Calculated properties

[DD-PBE0 on HSE06 geometries] alpha-Al₂O₃ (R3̄c, rhombohedral), vacancy–chlorine defect pair (Vac_{Al}–Cl_{O}), charge +1, spin 1/2, about C1 symmetry, nucleus: Al with 5 O at 1.77 to 2.05 Å and 1 Cl at 2.57 Å, 4.8 Å from the atom with the most spin (remark: the ground state is unsure; the isotropic part lacks core polarization): a_iso(²⁷Al) = -4.74 MHz, ²⁷Al dipolar hyperfine coupling b (A∥ = a_iso + 2b) = 0.73 MHz
[DD-PBE0 on HSE06 geometries] wurtzite AlN (P63mc), C on N's site next to a vacancy of Al, charge -1, spin 1/2, about Cs symmetry, nucleus: Al with 4 N at 1.80 to 1.91 Å, 3.79 Å from the atom with the most spin, mean of 2 alike (remark: this charge is never the stable one; the isotropic part lacks core polarization): a_iso(²⁷Al) = -2.96 MHz, ²⁷Al dipolar hyperfine coupling b (A∥ = a_iso + 2b) = 0.30 MHz